crystal	symmetry	system	theory	surface energy per unit area [J/m^2]
Ca<sub>3</sub>Si<sub>2</sub>P<sub>4</sub>(010) surface	No. 14	Ca<sub>2</sub>P termination above P	r²SCAN	0.96
MoCoP	Pnma	(001) surface, ending in Mo over P	r²SCAN	2.53
BiInO2	P63/mmc	(10-11) surface, ending in half a plane of In over O	r²SCAN	0.76
Y2Mo2C3	C2/m	(100) surface, ending in half a plane of C over Y	r²SCAN	2.34
Y<sub>3</sub>Ni<sub>4</sub>Al<sub>2</sub>(100) surface	No. 12	half a plane of Y termination above Ni	r²SCAN	1.42
AlB2-type titanium diboride(10-10) surface	No. 191	half a plane of Ti termination above B	r²SCAN	4.32
Be<sub>2</sub>PN<sub>3</sub>(110) surface	No. 36	BePN<sub>2</sub> termination above BeN	r²SCAN	2.28
CuPN2	I-42d	(102) surface, ending in N over Cu2P2N2	r²SCAN	1.64
Sr2CaSnTe4	P2/m	(001) surface, ending in half a plane of SrSn over 2 Te	r²SCAN+rVV10	0.65
ZnGeN<sub>2</sub> (zinc germanium dinitride)	No. 14	(010) surface plane, ZnGeN<sub>2</sub> termination above ZnGeN<sub>2</sub>	r²SCAN	1.48
alpha′-Ag<sub>3</sub>In(111) surface	-	Ag<sub>3</sub>In termination above Ag<sub>3</sub>In	r²SCAN	0.74
Ba2Mg17	R-3m	(01-12) surface, ending in half a plane of Mg over Ba	r²SCAN	0.77
monoclinic C9H4MnN2O4	P21/c	(10-3) face, terminated by O (out of C3ONH) over H (out of COH2), C (out of MnC2ON), CH (out of C2OH), CO (out of C2OH), MnCON (out of MnC2ON), COH (out of COH2), C3ONH, 2 C, C3NH (out of C3ONH) and COH2	r²SCAN+rVV10	0.35
LiAsO<sub>3</sub> (lithium metaarsenate)	No. 15	(110) surface plane, O (out of AsO<sub>2</sub>) termination above AsO (out of AsO<sub>2</sub>) and O	r²SCAN	0.56
CuAl(001) surface	No. 12	Cu termination above Al	r²SCAN	1.26
CaPd<sub>2</sub>Si<sub>2</sub>(001) surface	No. 139	half a plane of Ca termination above Si	r²SCAN	1.40
YCuSi(10-10) surface	No. 194	half a plane of Y termination above CuSi	r²SCAN	1.95
NiB	Cmcm	(111) surface, ending in B over Ni	r²SCAN	1.69
CuAuF<sub>4</sub>(001) surface	No. 2	Au termination above F	r²SCAN	0.31
Zr<sub>4</sub>AlC<sub>3</sub>(10-10) surface	No. 194	Al (out of Zr<sub>2</sub>AlC<sub>2</sub>) termination above 2 Zr (out of Zr<sub>4</sub>C<sub>2</sub>), 2 C (out of Zr<sub>2</sub>AlC<sub>2</sub>), Zr<sub>2</sub>Al (out of Zr<sub>2</sub>AlC<sub>2</sub>), Zr<sub>2</sub>C<sub>2</sub> (out of Zr<sub>4</sub>C<sub>2</sub>), Zr<sub>2</sub>C<sub>2</sub> (out of Zr<sub>2</sub>AlC<sub>2</sub>) and Zr<sub>2</sub>AlC<sub>2</sub>	r²SCAN	1.91
hexagonal gallium sesquisulfide(10-10) surface	-	Ga termination above Ga<sub>3</sub>S<sub>6</sub>	r²SCAN	0.50
BaPtAs<sub>2</sub>(010) surface	No. 63	As termination above Ba	r²SCAN	0.70
Gd2GeO5	P21/c	(10-1) surface, ending in O over O and O	r²SCAN	0.78
Pr4N2Te3	Pnma	(011) surface, ending in Te over Pr	r²SCAN+rVV10	0.88